P substituting for Si at the Σ3 (111)[1-10] symmetric tilt boundary in fluorite NiSi2, substituted for Si where the boundary is most open, one solute atom per 0.88 nm² of grain boundary / r2SCAN (remark: not checked against measurements) / solute segregation energy, referenced to a substitutional site in bulk NiSi2 (negative values favour segregation): -0.95 eV